Crystal  System  Functional  Remark  Ionisation energy (from the bulk band edge, polarization's positive face) [eV]  Ionisation energy (from the bulk band edge, polarization's negative face) [eV]
isolated slab with 8 metal-atom layers built from bulk ferroelectric Pca21 Hf0.5Zr0.5O2 in the (011) orientation  P ∥ c, alternating Hf/Zr planes, ε_biaxial = -3%, clean  r2SCAN+rVV10  the same calculation in HSE06 missed its lab check; it may have no barrier to the lower form; only metastable; the k-mesh can miss a band edge  6.52  7.97